Computed values

Zn$_{2}$SnSiO$_{6}$ (R3), biaxially strained by +2.4% in the (11$\bar{2}$0) plane
functional: DFT-r2SCAN
remark: without LO-TO splitting
highest zone-center phonon frequency: 743 cm-1